crystal; symmetry; system; functional; result
ScInS2; P21/m; -; r²SCAN+rVV10; computed Eg^dir 1.43 eV
orthorhombic CsFeO2; Pnma, orthorhombic; -; HSE06; "computed Eg^dir 4.82 eV; calculated density 4.87 g cm⁻³; energy above the convex hull of competing phases -121 meV per atom"
monoclinic ArYF3; P2_1, monoclinic; no spin; r²SCAN+rVV10; computed Eg^dir 7.88 eV
SiTeI2; Pna21; -; HSE06; computed Eg^dir 3.18 eV
orthorhombic Ca2TaTe4; Immm, orthorhombic; -; r²SCAN; computed Eg^dir 0.13 eV
orthorhombic TlTeF5; Pnma, orthorhombic; -; HSE06; computed Eg^dir 6.13 eV
SbS2F6; P21/c; -; HSE06; computed Eg^dir 3.19 eV
tetragonal Si5O6N4H4; I-4, tetragonal; -; HSE06; computed Eg^dir 5.60 eV
triclinic GeTeSe; P-1, triclinic; -; r²SCAN+rVV10; computed Eg^dir 1.16 eV
AlPO4; P-43n; -; HSE06; computed Eg^dir 7.49 eV
Na2Ni2(SO4)3; C2/c; -; r²SCAN+U; computed Eg^dir 4.07 eV
monoclinic Sr2LaScO5; P2_1, monoclinic; -; r²SCAN; computed Eg^dir 4.03 eV
trigonal GeSi2N4; P-3m1, trigonal; -; r²SCAN+rVV10; computed Eg^dir 4.04 eV
calcite-type FeBO3; R-3c; -; r²SCAN+U; computed Eg^dir 2.63 eV
orthorhombic BaCdAs2; Imm2, orthorhombic; -; HSEsol; "computed Eg^dir 0.52 eV; computed band gap with SOC 0.15 eV; calculated density 6.26 g cm⁻³; energy above the convex hull of competing phases 44 meV per atom"
monoclinic KBa2SrCrTiRu2O12; P2_1/m, monoclinic; -; HSE06; computed Eg^dir 1.82 eV